Calculated properties

SiHCl3 adsorbed on Si(110), with one H on each top Si atom, coverage 0.80 per nm², intact
functional: HSE06-D3//r2SCAN+rVV10
remark: not checked against measurements
adsorption energy (negative if bound): -0.40 eV

ZrCl4 adsorbate on pristine zb ZnS(110), no passivation, coverage 0.82 × 10¹⁴ cm⁻², molecular state
functional: RPBE-D3//r2SCAN+rVV10
remark: the same calculation in r2SCAN+rVV10 missed its lab check
adsorption energy (negative if bound): -0.89 eV

BF3 on the rutile SnO2 (110) surface, bare, coverage 0.78 × 10¹⁴ cm⁻², molecular state
functional: RPBE-D3//r2SCAN+rVV10
remark: not checked against measurements; depends on the slab's thickness; at best metastable, as a reacted form is lower in r2SCAN+rVV10
adsorption energy (negative if bound): -0.26 eV

HfCp(NMe2)3 adsorbed on bare GaAs(110), coverage 0.74 per nm², intact
functional: r2SCAN+rVV10
remark: this method missed its lab check
adsorption energy (negative if bound): -1.41 eV

adsorbed MoO2Br2 on the Si-terminated tetragonal-phase MoSi2(112) slab with a preadsorbed CH3 coverage of 6.5 nm⁻², A = 1.24 nm²
functional: RPBE//rev-vdW-DF2
remark: the same calculation in rev-vdW-DF2 missed its lab check on clean surfaces; the surface itself rearranges; the layer rearranges into a higher form than its reference, and a lower one may exist; it may split as it lands; the layer has a lower arrangement that the search missed; may include a further rebuilding of the surface
adsorption energy E_ads (negative = bound): 1.27 eV

trisilylamine adsorbed on fluorinated rutile TiO2(110), with 5.2 terminal F and 5.2 bridging F per nm², coverage 0.87 × 10¹⁴ cm⁻², molecular state
functional: HSE06-D3//r2SCAN+rVV10
remark: not checked against measurements; the gap nearly closes, so it's sensitive to the cell and method; depends on the slab's thickness; the surface is metastable, as it has a lower form; at best metastable, as a reacted form is lower in r2SCAN+rVV10
adsorption energy (negative if bound): -0.59 eV

NH2 on α-SiO2(0001) (quartz) with 9.7 F/nm², coverage 0.70 × 10¹⁴ cm⁻², molecular state
functional: r2SCAN+rVV10
remark: not checked against measurements
adsorption energy (negative if bound): -0.46 eV

Si2Cl6 on the PF3-modified Mo3Si(110) slab (silicon termination, initial PF3 surface density 3.0 per nm²), A = 1.35 nm²
functional: RPBE//rev-vdW-DF2
remark: the same calculation in rev-vdW-DF2 missed its lab check on clean surfaces
adsorption energy E_ads (negative = bound): 0.65 eV